Re substituting for Ti at the I2 intrinsic stacking fault on (0001) in Ti (titanium) (space group P63/mmc) was studied in r²SCAN, where its shortest interatomic distance from Re at the site adjacent to the fault plane (closest site) equals 2.818 angstrom, its shortest interatomic distance to Re at a site far from the fault equals 2.642 angstrom and its relaxation volume far from the fault equals -4.0 Å3.